Calculated properties

According to LDA, Al3 Li1 Sr1 (I-4m2, No. 119) has a magnetic moment of 0.00 Bohr magnetons per atom.
At the r2SCAN level, Al1 Li1 Ni2 (Fm-3m, No. 225) shows a maximum local magnetic moment of 0.19 μB, a saturation magnetisation μ_0M_s of 0.08 T, an absolute DOS spin polarization at EF of 40 % and a lowest energy among non-FM spin configurations, referenced to FM of 5 meV per magnetic atom.
At the HSE06 level, Al6 Mg5 O14 (P-1, No. 2) shows a theoretical smallest direct band-gap energy Eg,dir of 6.67 eV.
According to r2SCAN+rVV10, Bi1 Ge1 Te3 (Cmc2₁, No. 36) (temperature: 300) has a c-axis lattice thermal conductivity at 300 K from the Boltzmann transport equation with r2SCAN of 0.80 W/(m·K).
According to r2SCAN with independent particles and HSE06's gap, GaAlTe3 (Cmc21) (gap: HSE06, wavelength: 589, thickness: 500) has a polarization-dependent absorption edge shift of 0.74 eV, an α(589 nm) of 1.85 per μm, a maximum theoretical power conversion efficiency (PCE) of a solar absorber layer 500 nm thick of 10.7 % and a high-frequency dielectric constant ε∞ in the independent-particle approximation of 8.27.
According to r2SCAN with the coupling to phonons, HfZr5N5 (C2/m) has an electronic specific heat coefficient γ calculated with r2SCAN of 17.90 mJ/(mol K²).
According to r2SCAN+rVV10, the (010) surface plane of Ga8 Se5 Te7 (Pm, No. 6) (remark: perhaps lowered by a distortion) has a surface formation energy of 0.54 J m-2.
According to anisotropic Eliashberg theory in r2SCAN, Ba1 C12 Li1 (P6/mmm, No. 191) (spin-orbit: if heavy) has an anisotropic Eliashberg Tc with the r2SCAN functional (incl. SOC correction, if any) of 0.7 K.
According to r2SCAN+rVV10, O1 Sc2 Zn2 (Fd-3m, No. 227) has a heat of formation of -1.25 eV per atom.
According to r2SCAN+rVV10, MgHg2ZnSe4 (I-42m) has a bulk modulus B0 of 56 GPa.
At the HSE06 level, As1 Ga1 Ge2 Si4 (C2/m, No. 12) shows a theoretical smallest direct band-gap energy Eg,dir of 0.69 eV.
At the r2SCAN level, C6 Ca1 (Cmmm, No. 65) shows a magnetic moment of 0.00 Bohr magnetons per atom.